Calculated properties

Calculations on CaIn2O2 (Cm, #8) with r2SCAN yield a formation energy per atom of -1.80 eV atom⁻¹. With r2SCAN, we obtain for Re5Os4B (P63/mmc) a formation energy per atom of -0.06 eV atom⁻¹. With r2SCAN, we obtain for AlSi (P2/c) a formation energy per atom of 0.09 eV atom⁻¹. With r2SCAN, we obtain for FePdAs (P21/m, #11) a formation energy per atom of -0.19 eV atom⁻¹. With r2SCAN+rVV10, we obtain for ZrTiWS7 (P-1, #2) a formation energy per atom of -1.22 eV atom⁻¹. With r2SCAN, we obtain for Ni2TaSi (P21, #4) a formation energy per atom of -0.59 eV atom⁻¹. With r2SCAN+rVV10, we obtain for Cu5Se3 (P-3m1, #164) a formation energy per atom of -0.11 eV atom⁻¹. With r2SCAN+rVV10, we obtain for HfSnWSe6 (P21/m, #11) a formation energy per atom of -0.76 eV atom⁻¹. Calculations on LiFeP2O7 (P-1) with r2SCAN yield a formation energy per atom of -2.25 eV atom⁻¹. Calculations on SbAs (P2/m, #10) with r2SCAN+rVV10 yield a formation energy per atom of 0.01 eV atom⁻¹. Calculations on NaSr8Ta3O15 (P63/m, #176) with r2SCAN yield a formation energy per atom of -3.01 eV atom⁻¹. Calculations on MgB3N3Se (P-1) with r2SCAN yield a formation energy per atom of -1.37 eV atom⁻¹. Calculations on Al2SnSi2 (I41/amd, #141) with r2SCAN yield a formation energy per atom of 0.23 eV atom⁻¹. With r2SCAN, we obtain for LaSn2 (Cmmm, #65) (spin-unpolarized) a formation energy per atom of -0.71 eV atom⁻¹. With r2SCAN, we obtain for MgSc2WTe6 (P-1, #2) a formation energy per atom of -0.91 eV atom⁻¹. Calculations on MnCoAl2 (P4/mmm, #123) with r2SCAN yield a formation energy per atom of -0.37 eV atom⁻¹. Calculations on Cr2Ru2O11 (Pmmn, #59) with r2SCAN+U+rVV10 yield a formation energy per atom of -1.25 eV atom⁻¹. With r2SCAN+rVV10, we obtain for La2AlWN5 (Ima2, #46) a formation energy per atom of -1.40 eV atom⁻¹. With r2SCAN, we obtain for NiGe4 (I4/mmm, #139) a formation energy per atom of 0.09 eV atom⁻¹. Calculations on SrNiHf2O6 (P21) with r2SCAN+U yield a formation energy per atom of -3.14 eV atom⁻¹. With r2SCAN+U, we obtain for Ga3VO6 (C2/c) a formation energy per atom of -2.26 eV atom⁻¹. Calculations on CsKAg4Te2Se (C2/m, #12) with r2SCAN+rVV10 yield a formation energy per atom of -0.56 eV atom⁻¹. With r2SCAN+U, we obtain for calcite-type SrCO3 (R-3c) a formation energy per atom of -2.50 eV atom⁻¹. Measurements on SrCO3 (Pnma) find a formation enthalpy of -1220.1 kJ/mol (298 K). With r2SCAN+U+rVV10, we obtain for Hg2MnF6 (P21/c, #14) a formation energy per atom of -2.06 eV atom⁻¹. With r2SCAN+rVV10, we obtain for MnWSiS6 (Pc, #7) a formation energy per atom of -0.79 eV atom⁻¹. Calculations on Ge3As2Se3 (P4/mmm, #123) with r2SCAN+rVV10 yield a formation energy per atom of 0.03 eV atom⁻¹. Calculations on Ac2CuFeO6 (R-3, #148) with r2SCAN+U yield a formation energy per atom of -2.58 eV atom⁻¹. With r2SCAN, we obtain for Co3Zn3Ge4 (Im-3m, #229) a formation energy per atom of 0.07 eV atom⁻¹. With r2SCAN, we obtain for FeRu6Sn14 (Im-3m) a formation energy per atom of -0.07 eV atom⁻¹. Calculations on V5Mn2Zn3 (Pmma, #51) (spin-unpolarized) with r2SCAN yield a formation energy per atom of -0.05 eV atom⁻¹. With r2SCAN, we obtain for NbCrSn4 (F222, #22) a formation energy per atom of 0.03 eV atom⁻¹. With r2SCAN, we obtain for AlSb (F-43m, #216) a formation energy per atom of -0.27 eV atom⁻¹. Experiment gives it a formation enthalpy of -12.034 kcal/mol (298 K).